Calculated properties

rhombohedral Ba3Au (11-20) [R-3m, #166], thickness t = 11.5 Å / PET-OMAD-S (machine-learned potential) / surface energy σ 0.31 J/m^2
WMo2Cr [P4/mmm], (110) surface, 6.5 Å film / DFT (r2SCAN) / surface energy σ 3.24 J/m^2
monoclinic La6GeSe5 (010) [C2/m, #12], thickness t = 19.3 Å / r2SCAN+SOC (remark: doubtful: it includes the strain energy of another functional's geometry) / surface energy σ 0.86 J/m^2
triclinic CaNbO4 (110) [P-1, #2], thickness t = 11.2 Å / MACE-MPA-0 (machine-learned potential) / surface energy σ 0.53 J/m^2
trigonal CsNa5Bi2 (11-20) [P3m1, #156], thickness t = 10.9 Å / DFT (LDA) (remark: doubtful: it includes the strain energy of another functional's geometry) / surface energy σ 0.38 J/m^2
orthorhombic Pt5Ni (010) [Cmmm, #65], thickness t = 5.8 Å / DFT (r2SCAN) / surface energy σ 1.88 J/m^2
monoclinic LiPoO2Br (001) [P21/m, #11], thickness t = 14.3 Å / SG4 (remark: doubtful: it includes the strain energy of another functional's geometry) / surface energy σ 0.73 J/m^2
hexagonal Hf4C2AsS (11-20) [P-6m2, #187], thickness t = 6.7 Å / BEEF-vdW (remark: doubtful: it includes the strain energy of another functional's geometry) / surface energy σ 2.29 J/m^2